bare (-111) surface of monoclinic HfO2, surface Hf atom (bonded to 5 O, and to 2 F of the adsorbate; 0.8 Å below the adsorbate-free surface's top heavy atom) beside reacted WF6 (split into F5W (on Hf and O) and F (on Hf)), coverage 0.76 per nm² by HSE06 ΔSCF on r2SCAN+rVV10 geometries (remark: its lab check passed, but had no case like this; its calibration, in a metal, may not carry over; other products may be lower; less sure for a transition metal in a compound) → Hf 4f7/2 XPS peak position on a binding-energy scale zeroed at the adsorbate-free surface's vacuum level and calibrated with one measured line 22.18 eV
SiCl4 adsorbed on Si-terminated NbSi2(10-12) by optB88-vdW//rev-vdW-DF2 (remark: the same calculation in rev-vdW-DF2 missed its lab check) → adsorbate binding energy (negative = attractive) -0.52 eV, formation energy relative to HCl(g), SiH4(g) and H2(g) -3.77 eV